{"compound": "B5N3As2", "space_group": "Cm", "method": "GGA-PBEsol", "density of states within about 0.4 eV of the Fermi level [states/eV per atom]": 0.041}
{"compound": "PoSe3", "space_group": "Im-3m", "system": "In substituting for Po, 1 in 16", "method": "r²SCAN+rVV10", "remark": "doubtful: the k-mesh, or the interpolation on it, may be too coarse", "density of states within about 0.4 eV of the Fermi level [states/eV per atom]": 0.419}